r2SCAN meta-GGA run on ScMnGe [No. 189] finished: shear modulus G = 66.7 GPa, elastic modulus (E) = 161 GPa, Poisson's coefficient ν = 0.21, crystal density = 5.53 g/cc, bulk modulus B = 92.2 GPa, Ranganathan–Ostoja-Starzewski anisotropy index = 0.24
r2SCAN meta-GGA run on CaYMg2 [No. 123] finished: shear modulus G = 21.3 GPa, elastic modulus (E) = 53.0 GPa, Poisson's coefficient ν = 0.24, crystal density = 2.51 g/cc, bulk modulus B = 34.4 GPa, Ranganathan–Ostoja-Starzewski anisotropy index = 2.4
r2SCAN+rVV10 run on CaGa2Te4 [No. 66] finished: shear modulus G = 17.8 GPa, elastic modulus (E) = 44.9 GPa, Poisson's coefficient ν = 0.26, crystal density = 5.26 g/cc, bulk modulus B = 30.6 GPa, Ranganathan–Ostoja-Starzewski anisotropy index = 1.2
r2SCAN+rVV10 run on MnSn4Te5 [I4] finished: shear modulus G = 26.8 GPa, elastic modulus (E) = 66.3 GPa, Poisson's coefficient ν = 0.24, crystal density = 6.38 g/cc, bulk modulus B = 41.8 GPa, Ranganathan–Ostoja-Starzewski anisotropy index = 1.9
r2SCAN meta-GGA run on ZrPtAl [No. 190] finished: shear modulus G = 54.4 GPa, elastic modulus (E) = 147 GPa, Poisson's coefficient ν = 0.35, crystal density = 9.78 g/cc, bulk modulus B = 166 GPa, Ranganathan–Ostoja-Starzewski anisotropy index = 4.3
r2SCAN+rVV10 run on C11H17N3O3 [Pc] finished: shear modulus G = 6.4 GPa, elastic modulus (E) = 16.9 GPa, Poisson's coefficient ν = 0.31, crystal density = 1.47 g/cc, bulk modulus B = 14.0 GPa, Ranganathan–Ostoja-Starzewski anisotropy index = 1.9
r2SCAN meta-GGA run on Mg3Cu2 [P4/mbm] finished: shear modulus G = 37.9 GPa, elastic modulus (E) = 95.0 GPa, Poisson's coefficient ν = 0.25, crystal density = 3.93 g/cc, bulk modulus B = 64.1 GPa, Ranganathan–Ostoja-Starzewski anisotropy index = 1.1
r2SCAN meta-GGA run on Ti6CO3N2 [No. 12] finished: shear modulus G = 142 GPa, elastic modulus (E) = 357 GPa, Poisson's coefficient ν = 0.26, crystal density = 5.31 g/cc, bulk modulus B = 248 GPa, Ranganathan–Ostoja-Starzewski anisotropy index = 0.11